Simulation summary

LiAg3Te4 (Pnma, No. 62) by r2SCAN+rVV10 with independent particles and HSE06's gap, at long wavelengths -> long-wavelength birefringence in the independent-particle approximation 1.147, independent-particle refractive index in the long-wavelength limit 3.82
HgNbO3 (I4_122, No. 98) by r2SCAN with independent particles and HSE06's gap, at long wavelengths -> long-wavelength birefringence in the independent-particle approximation 0.176, independent-particle refractive index in the long-wavelength limit 2.37
cesium tellurium iodide (Fm-3m, No. 225) by r2SCAN+rVV10 with independent particles and r2SCAN+rVV10's gap, at long wavelengths -> long-wavelength birefringence in the independent-particle approximation 0.000, independent-particle refractive index in the long-wavelength limit 2.61
chalcopyrite ZnSnP2 (I-42d) by r2SCAN with independent particles and r2SCAN's gap, at long wavelengths -> long-wavelength birefringence in the independent-particle approximation 0.024, independent-particle refractive index in the long-wavelength limit 3.29
Hg6(PF6)Te4F3 (R-3, No. 148) by r2SCAN with independent particles and HSE06's gap, at long wavelengths -> long-wavelength birefringence in the independent-particle approximation 0.011, independent-particle refractive index in the long-wavelength limit 2.05
BaSbO3 (R-3, No. 148) by r2SCAN with independent particles and G0W0's gap, at long wavelengths -> long-wavelength birefringence in the independent-particle approximation 0.013, independent-particle refractive index in the long-wavelength limit 2.31
SnSbTe2Cl (R3m) by r2SCAN+rVV10 with independent particles and HSE06's gap, at long wavelengths -> long-wavelength birefringence in the independent-particle approximation 0.512, independent-particle refractive index in the long-wavelength limit 4.23
AgMoO2(AsO4) (P21/c) by r2SCAN with independent particles and HSE06's gap, at long wavelengths -> long-wavelength birefringence in the independent-particle approximation 0.196, independent-particle refractive index in the long-wavelength limit 2.10
TiGe2N4 (R-3, No. 148) by r2SCAN with independent particles and HSE06's gap, at long wavelengths -> long-wavelength birefringence in the independent-particle approximation 0.025, independent-particle refractive index in the long-wavelength limit 2.29
ZnP2S3 (P-1) by r2SCAN+rVV10 with independent particles and HSE06's gap, at long wavelengths -> long-wavelength birefringence in the independent-particle approximation 0.469, independent-particle refractive index in the long-wavelength limit 2.55
SeBr2Cl2 (I-42m, No. 121) by r2SCAN+rVV10 with independent particles and HSE06's gap, at long wavelengths -> long-wavelength birefringence in the independent-particle approximation 0.143, independent-particle refractive index in the long-wavelength limit 2.32
ZnSe2O5 (Pbcn) by r2SCAN with independent particles and HSE06's gap, at long wavelengths -> long-wavelength birefringence in the independent-particle approximation 0.084, independent-particle refractive index in the long-wavelength limit 1.98
Ba2OTe (P4/nmm, No. 129) by r2SCAN+rVV10 with independent particles and HSE06's gap, at long wavelengths -> long-wavelength birefringence in the independent-particle approximation 0.053, independent-particle refractive index in the long-wavelength limit 2.21
SiClF2 (P-1, No. 2) by r2SCAN+rVV10 with independent particles and HSE06's gap, at long wavelengths -> long-wavelength birefringence in the independent-particle approximation 0.108, independent-particle refractive index in the long-wavelength limit 1.64
Zn4Al4Mo3O16 (P6_3mc, No. 186) by r2SCAN with independent particles and HSE06's gap, at long wavelengths -> long-wavelength birefringence in the independent-particle approximation 0.261, independent-particle refractive index in the long-wavelength limit 2.22
KMg4As3 (R-3m, No. 166) by r2SCAN+rVV10 with independent particles and r2SCAN+rVV10's gap, at long wavelengths -> long-wavelength birefringence in the independent-particle approximation 0.042, independent-particle refractive index in the long-wavelength limit 2.71